First-principles data

We ran DFT (PBEsol) on Au substituting for Cu in a sheet of Cu2SnCl6 (1 in 8) and found that its electron affinity (EA) is 5.24 eV.

We ran HSE03 on AgCd2GaSe4(0 1 0) surface (Cm) (d_slab = 10.4 Å) and found that its electron affinity (EA) is 4.22 eV.

We ran HSE06 hybrid DFT on the (100) surface of In2Ga3PAs4 (Imm2) (8.2 Å film) and found that its electron affinity (EA) is 3.74 eV.

When the (11-20) surface of InAl3N2As2 (P3m1) (7.3 Å film) is calculated with DFT-LDA, the electron affinity (EA) is 4.62 eV.

We ran r2SCAN meta-GGA on a slab model of the (010) surface of LaPTe (~8 Å thick, indexed on the ordered crystal's axes) and found that its electron affinity (EA) is 4.33 eV.

When GeSc2Te4(1 0 0) surface (I-4m2) (d_slab = 5.8 Å) is calculated with rSCAN, the electron affinity (EA) is 4.20 eV.

We ran r2SCAN meta-GGA on CdHg2SSe2(1 0 0) surface (Cmc21) (d_slab = 12.8 Å) and found that its electron affinity (EA) is 4.78 eV.

We ran r²SCAN+D3(BJ) on a 2D sheet of ClHgTe (P-1) (3 layers thick) and found that its electron affinity (EA) is 4.44 eV.

We ran TASK on Mg3SSe2(0 1 0) surface (Cc) (d_slab = 6.2 Å) and found that its electron affinity (EA) is 1.64 eV.

We ran DFT (PBEsol) on a 2D sheet of ClCoF and found that its electron affinity (EA) is 5.51 eV.

When the (100) surface of K4H3F (I4/mmm) (8.2 Å film) is calculated with r2SCAN meta-GGA, the electron affinity (EA) is 0.39 eV.

We ran mBEEF on the (110) surface of MgO2 (Pa-3) (6.8 Å film) and found that its electron affinity (EA) is 2.50 eV.